LaAsO₃ (No. 160) | PBEsol (remark: doubtful: two programs disagree under PBEsol) | hole mass (harmonic mean over directions): 3.508 m_e
MgCN₂ (No. 166), -1.5% (112̄0) biaxial strain, out-of-plane dimension fixed | mBJ | hole mass (harmonic mean over directions): 1.326 m_e
MgHg2ZnTe4 (P-4m2), -1% uniaxial strain along [001] | r2SCAN+rVV10+SOC | hole mass (harmonic mean over directions): 0.114 m_e
LiAgCuTaTe₄ (No. 16) | PBEsol (remark: doubtful) | hole mass (harmonic mean over directions): 0.457 m_e
Rb2Sb2SSe3 (P1) | mTASK | hole mass (harmonic mean over directions): 1.879 m_e
BeMg₆Te₇ (No. 146) | r2SCAN-L | hole mass (harmonic mean over directions): 0.462 m_e
Sr₂ZrSnO₆ (No. 12) | PBEsol (remark: doubtful) | hole mass (harmonic mean over directions): 2.103 m_e
K₃VTe₄ (No. 217) | r2SCAN+D3(BJ)-ATM | hole mass (harmonic mean over directions): 0.617 m_e
BaSiP2O8 (C2/m), -2.4% biaxial strain in the (001) plane, other dimensions held | PBEsol (remark: doubtful) | hole mass (harmonic mean over directions): 1.703 m_e
MgPo (F-43m) | PBEsol+SOC | hole mass (harmonic mean over directions): 0.074 m_e
Y₃InAlN₅ (No. 160), in the unit cell of Sc₃InAlN₅ | PBEsol | hole mass (harmonic mean over directions): 0.639 m_e
Rb2TeAt6 (I4/m) | r²SCAN (remark: doubtful) | hole mass (harmonic mean over directions): 0.639 m_e
C₁₈H₄F₄N₄Se₄ (No. 2) | rVV10 (remark: doubtful) | hole mass (harmonic mean over directions): 2.431 m_e
MgCoC₄N₄Se₄ (No. 82) | HISS | hole mass (harmonic mean over directions): 4.239 m_e | largest spin moment on one atom: 2.537 μB
SrGaSiH (No. 156), biaxially strained by -1.2% in the (101̄0) plane | PBEsol (remark: doubtful: the gap is so narrow that the bands may be inverted) | hole mass (harmonic mean over directions): 0.374 m_e
hexagonal WO3 (P6/mmm), +1% biaxial strain in the (11-20) plane | PBEsol (remark: doubtful) | hole mass (harmonic mean over directions): 1.878 m_e
BeCd₅Te₆ (No. 156) | LDA | hole mass (harmonic mean over directions): 0.178 m_e
tetragonal BaTiO₃ (No. 99) | PBEsol (remark: doubtful) | hole mass (harmonic mean over directions): 1.157 m_e
Ag₂YGaGeO₆ (No. 5) | r²SCAN | hole mass (harmonic mean over directions): 1.693 m_e | median energy of the optical transitions: 7.909 eV
YGaO3 (Pm-3m) | PBEsol | hole mass (harmonic mean over directions): 0.786 m_e | shear modulus (Hill average): 107.5 GPa | Young's modulus (Hill average): 273.7 GPa | elastic constant C11: 362.2 GPa | elastic constant C12: 119.9 GPa
C₆H₁₀INO₂ (No. 2), external pressure of 2 GPa | r2SCAN+D3(BJ) (remark: doubtful) | hole mass (harmonic mean over directions): 2.879 m_e
GeS₂ (No. 122), biaxially strained by -1% in the (100) plane | LDA | hole mass (harmonic mean over directions): 0.501 m_e | energy relative to the unstrained cell: 1.075 meV/atom | mean in-plane stress, positive in tension: -0.816 GPa
NaSrHgBi (No. 216), biaxially strained by -1.5% in the (001) plane | PBEsol+D3(BJ) (remark: doubtful: the gap is so narrow that the bands may be inverted) | hole mass (harmonic mean over directions): 0.246 m_e
Ge₂PbCl₇F (No. 8) | r2SCAN+rVV10 | hole mass (harmonic mean over directions): 1.784 m_e